Task: estimate the TASK result for a regular Si atom (as a self-trapping site) near the interface of HfO2/SiO2 on Si(001) (site bound to 4 O in a-HfO2, 0.2 Å away from interface 2, the first between SiO2 and HfO2) (remark: one site in one model; shallow levels aren't counted).
Answer: Fermi-level-independent charge state within the band gap of Si 0.00 e